{"formula": "Li2CoSnS4", "sg": "Pc", "case": "Na substituting for Li (site 2 of 2), 1 in 8", "xc": "PET-OMat-S (machine-learned potential)", "substitution energy [eV]": 0.45}
{"formula": "Co1 Cu1 Ru2 (11-20) surface", "sg": "P-6m2, no. 187", "case": "3.9 Å slab", "xc": "LDA", "work function φ [eV]": 4.33}
{"formula": "GeSiC3", "sg": "Cm", "case": "Sn substituting for C (site 6 of 6), 1 in 18", "xc": "PBEsol", "density of states within about 0.4 eV of the Fermi energy [states/eV per atom]": 0.115}
{"formula": "ZrTiB", "sg": "Cm", "xc": "rSCAN", "remark": "doubtful: it includes the strain energy of another functional's geometry", "ΔE_f [eV/atom]": -0.48}
{"formula": "ZrS2I2", "sg": "P-1", "xc": "r2SCAN+D3(BJ)", "ΔE_f [eV/atom]": -1.31}
{"formula": "Ni4Au3", "sg": "I4/mmm", "case": "(100) surface, 4.1 Å film", "xc": "PBEsol+SOC", "γ_surf [J/m²]": 1.82}
{"formula": "C2 Ca2 Ni1", "sg": "P-3m1, no. 164", "case": "Vac_{Ni} (q = 0), 30-atom supercell", "xc": "r2SCAN", "average outward displacement of the defect's nearest neighbors [Å]": 0.033, "maximum host-atom displacement Δr_max [Å]": 0.047}
{"formula": "Ba1 Cu2 Ge6 Sr1", "sg": "Amm2, no. 38", "xc": "MACE-MPA-0 (machine-learned potential)", "ΔE_f [eV/atom]": -0.33}
{"formula": "Ga1 In2 N4 Sc1", "sg": "Pm, no. 6", "xc": "GW (G0W0 from PBEsol)", "theoretical band gap E_g [eV]": 1.97}
{"formula": "Ag1 Cu1 In1 Y1 (110) surface", "sg": "F-43m, no. 216", "case": "9.5 Å slab", "xc": "r2SCAN", "density of states within about 0.2 eV of the Fermi energy [states/eV per atom]": 0.540}
{"formula": "Sn2 Sr1 Te3", "sg": "P-3m1, no. 164", "case": "Te_{Sn} (q = 0), 24-atom supercell", "xc": "MS1", "theoretical occupied-unoccupied gap [eV]": 0.000}
{"formula": "Co3 Fe1 Ni6 Pt4", "sg": "Pm, no. 6", "xc": "r2SCAN", "density of states within about 0.4 eV of the Fermi energy [states/eV per atom]": 0.970, "spin polarisation in the vicinity of the Fermi level [%]": -68.77, "max. atomic spin moment m_s [Bohr magnetons]": 3.114}